Computed values

- InGaNAs(11$\bar{2}$0) (No. 160), 5.6-Å-thick slab: LDA surface energy 0.90 J m-2
- Al$_{2}$NP(11$\bar{2}$0) (No. 160), 3.5-Å-thick slab: PBEsol (remark: doubtful: it includes the strain energy of another functional's geometry) surface energy 0.52 J m-2
- Ga$_{3}$Al$_{2}$PAs$_{4}$(11$\bar{2}$0) (No. 160), 8.1-Å-thick slab: PBE+D3(BJ) (remark: doubtful: it includes the strain energy of another functional's geometry) surface energy 0.90 J m-2
- Ti$_{3}$CN$_{2}$(001) (No. 139), 19.1-Å-thick slab: PET-OMAD-S (machine-learned potential) surface energy 1.26 J m-2
- LiBeAs(100) (No. 129), 11.3-Å-thick slab: PET-MAD-S 1.6+D3(BJ) (machine-learned potential) surface energy 0.93 J m-2
- alpha-cristobalite SiO$_{2}$(100), 5.0-Å-thick slab: CHGNet 0.3.0+D3(BJ) (machine-learned potential) surface energy 0.73 J m-2 [expt.: SiO2 (phase not stated): mean surface energy 0.287 J/m²]
- IrPd(110) (No. 123), 9.7-Å-thick slab: PBEsol (remark: doubtful: it includes the strain energy of another functional's geometry) surface energy 2.54 J m-2
- corundum-type Ga$_{2}$O$_{3}$(0001), 11.2-Å-thick slab: r2SCAN surface energy 1.27 J m-2
- PdNiSi(10$\bar{1}$0) (No. 189), 21.2-Å-thick slab: PET-OMat-S (machine-learned potential) surface energy 1.67 J m-2
- Zn$_{2}$CdS$_{3}$(100) (No. 36), 5.9-Å-thick slab: PBEsol (remark: doubtful: it includes the strain energy of another functional's geometry) surface energy 0.57 J m-2
- MoCo$_{2}$B$_{4}$(001) (No. 71), 6.2-Å-thick slab: PBEsol (remark: doubtful: it includes the strain energy of another functional's geometry) surface energy 2.72 J m-2
- rock-salt CaTe(001), 12.6-Å-thick slab: r2SCAN (remark: doubtful: it includes the strain energy of another functional's geometry) surface energy 0.33 J m-2
- YAgSi(10$\bar{1}$0) (No. 189), 6.0-Å-thick slab: PBE (remark: doubtful: it includes the strain energy of another functional's geometry) surface energy 1.55 J m-2
- Th$_{2}$Al(101) (No. 140), 9.0-Å-thick slab: r2SCAN surface energy 1.28 J m-2
- B20 NiSi (P213), (001) surface, 6.7 Å film: LDA (remark: doubtful: it includes the strain energy of another functional's geometry) surface energy 1.40 J m-2
- Ru$_{2}$GeSi(001) (No. 4), 9.5-Å-thick slab: PET-OMat-S (machine-learned potential) surface energy 2.02 J m-2
- Fe2Ni (Immm), (010) surface, 6.8 Å film: r2SCAN (remark: doubtful: it includes the strain energy of another functional's geometry) surface energy 2.53 J m-2
- CuAl2-type AgIn$_{2}$(101), 8.9-Å-thick slab: PBE surface energy 0.43 J m-2
- In2BrI (Amm2), (010) surface, 9.3 Å film: LDA surface energy 0.23 J m-2
- Hf2ZrTiO8 (Cmm2), (010) surface, 3.4 Å film: SevenNet-0 (machine-learned potential) surface energy 1.66 J m-2
- zinc-blende AlSb(110), 13.2-Å-thick slab: PET-OMat-S (machine-learned potential) surface energy 0.55 J m-2
- FeNiB2 (Pmn21), (100) surface, 6.1 Å film: PET-MAD-S 1.6 (machine-learned potential) surface energy 3.07 J m-2
- Cu$_{2}$InGaO$_{4}$(11$\bar{2}$0) (No. 164), 7.8-Å-thick slab: LDA (remark: doubtful: it includes the strain energy of another functional's geometry) surface energy 1.01 J m-2
- scheelite-type HfGeO$_{4}$(101), 8.8-Å-thick slab: r2SCAN (remark: doubtful: it includes the strain energy of another functional's geometry) surface energy 1.80 J m-2